Computed values

We ran r2SCAN+rVV10 on Ba₂Sr₂CuAgSb₂ [P-4m2, no. 115] (remark: doubtful: it includes the strain energy of another functional's geometry) and found that its energy of mixing from BaSrAgSb and BaSrCuSb in the F-43m structure is 0.530 meV/atom.